| compound | space group | case | method | theoretical bandgap energy [eV] |
|---|---|---|---|---|
| Y3NiSn5 | P-62m | (10-10) surface, 6.6 Å film | HSE06 hybrid DFT | 0.00 |
| (001)-oriented orthorhombic Mo₂TaTi surface | Cmcm | 4.5 Å film | HSE12 | 0.00 |
| (100)-oriented tetragonal H₂PdZr₂ surface | I4/mmm | 7.9 Å film | HSE06 hybrid DFT | 0.00 |
| MgZn3SSe3 | P3m1 | (11-20) surface, 9.9 Å film | HSEsol | 3.17 |
| (110)-oriented tetragonal AsAuSr surface | I4₁md | 4.6 Å film | HSE06 hybrid DFT | 0.50 |
| (100)-oriented orthorhombic AsIn₅P₂Sb₂ surface | Imm2 | 8.7 Å film | HISS | 1.79 |
| (110)-oriented rock-salt scandium monoselenide surface | Fm3̄m | 9.5 Å film | HISS | 0.00 |
| monoclinic CuNi₂S₆ | C2/m | - | r2SCAN+rVV10 | 0.00 |
| (101̄0)-oriented trigonal AlCu₆Y₂ surface | P3̄m1 | 13.9 Å film | HSE06 hybrid DFT | 0.00 |
| (110)-oriented tetragonal Cu₄MnSc₅ surface | P4/mmm | 4.5 Å film | HSE06 hybrid DFT | 0.00 |
| (110)-oriented tetragonal GaNi₂Ti surface | P4/mmm | 6.4 Å film | HSE12+SOC | 0.00 |
| rhombohedral MnNiSTe | R3m | atomically thin sheet, 1 layer | rVV10 | 0.00 |